Simulation summary

Compound & Space group & Method & Result \\
\hline
Zr₄TiZn₇ & P1̄, triclinic & r2SCAN & N_4d(E_F) of Zr in states/(eV·Zr atom) 0.93; N_3d(E_F) of Ti in states/(eV·Ti atom) 1.14; N_3d(E_F) of Zn in states/(eV·Zn atom) 0.016 \\
K₂Si₂S₅ & C2/c, monoclinic & r2SCAN+rVV10 & atomic volume 25.4 Å^3/atom \\
Cs₄Hg₃Br₁₀ & I4/mmm, tetragonal & r2SCAN+rVV10 & density of states at the Fermi energy including spin-orbit interaction 0.10 per eV per atom \\
MoFe₂ Laves phase & - & r2SCAN & atomic volume 13.0 Å^3/atom \\
Y5Sn3Ge & P63/mcm & r2SCAN & dip position in the reflection spectrum 400 nm; dip reflectivity R_dip 38 % \\
TaPd₁₅Sn₄ & P4/mmm, tetragonal & r2SCAN & interband ε_2 averaged over 800–2500 nm 46 \\
ScZrCoRu & P4mm, tetragonal & r2SCAN & unscreened free-carrier plasma energy ħω_p 4.18 eV; first (lowest) plasmon energy 12.70 eV; solar-weighted absorptance of an optically thick sample 47 %; light transmittance τ_v of a 10 nm layer 22 %; width of the hyperbolic region 0.00 eV; interband ε_2 averaged over 800–2500 nm 24 \\
Ba2Ru3O9(OH) & P212121 & r2SCAN & average Bader charge of Ba 1.68 e; average Bader charge of Ru 2.12 e; average Bader charge of O -1.03 e; average Bader charge of H 0.57 e \\